DFT results

hydroxylated wurtzite ZnO(0001), with 5.6 bridging OH per nm², surface Zn atom (bonded to 4 O; 1.3 Å below the adsorbate-free surface's top heavy atom; one of 2 alike) beside the adsorbed product of the step O-H* + AlCl3 → O-AlCl2* + HCl, coverage 0.92 per nm²; r2SCAN on r2SCAN+rVV10 geometries (remark: the slab has an unscreened polarization field; the product may have lower forms); atoms-in-molecules (AIM) charge on Zn in the ground state: 1.30 e; final-state Bader charge of Zn, including the core-hole charge: 1.88 e; spread of the Zn 2p3/2 initial-state shifts across like atoms (highest minus lowest): 0.32 eV
amorphous InGaZnO₄ with a surface OH density of 6.9 nm⁻², surface Zn atom (bonded to 4 O; 2.5 Å below the adsorbate-free surface's top heavy atom) beside intact adsorbed SiMe2(NMe2)2, surface coverage 0.86 nm⁻²; r2SCAN on r2SCAN+rVV10 geometries (remark: one small patch, and a learned potential made the glass; the surface is metastable, as it has a lower form; a bond of the surface opens); atoms-in-molecules (AIM) charge on Zn in the ground state: 1.30 e; final-state Bader charge of Zn, including the core-hole charge: 1.90 e